First-principles data

[transition-state theory on optB88-vdW//r2SCAN+rVV10] a-HfO₂ with a surface OH coverage of 6.7 per nm², reaction toluidine → toluidine* (which only swaps a proton with the surface; toluidine = p-toluidine), cell footprint 1.19 nm², gas pressure set to 10 Pa (remark: r2SCAN+rVV10 missed its lab check on sticking probabilities; one patch of a glass that a learned potential made; other bonds change too; the step only swaps a proton, and leaves the molecule whole): log10 of the reverse rate constant in s⁻¹ (250 °C) = 1.8
[PBEsol] rock salt ZnO with Li on 8.33% of the cation sites and In on 8.33% of the cation sites, stress-free, one quasi-random Zn40Li4In4O48 cell (remark: not checked against measurements): lattice constant a = 4.290 Å